Simulation summary

Compound & System & Functional & Remark & Quadrupole coupling C_Q of ¹¹⁵In [MHz] & Field-gradient asymmetry η \\
\hline
amorphous InGaZnO$_{4}$ with a low mass density of 5.24 g cm⁻³ & In atom (with a share of the trapped electrons; neighbours O at 2.13, 2.29 and 2.50 Å; nearest metal Zn at 3.02 Å; 3.78 Å from the defect) at interstitial H (charge -1; as a hydroxyl; nearest metals Zn at 2.5 Å, In at 2.7 Å, In at 2.9 Å, Zn at 3.0 Å and In at 3.4 Å) & HSE06 on r2SCAN geometries & such values missed their lab check, which had only other elements; a learned potential made the glass; the structure isn't a minimum in HSE06; it may ionize in a larger cell; metals trap two of the electrons, and in HSE06 such forms are almost never as stable as charge +1 & -393 & 0.51 \\